When ordered CuGa0.5Al0.5Te2 in I-4 is calculated with PET-OMat-S (machine-learned potential), the volume is 28.1 A^3/atom.
We ran PBE+D3(BJ) on wurtzite InAs in P63mc and found that its wavenumber of the lowest-lying optical phonon at the Brillouin zone centre (negative if imaginary) is 35.59 cm⁻¹.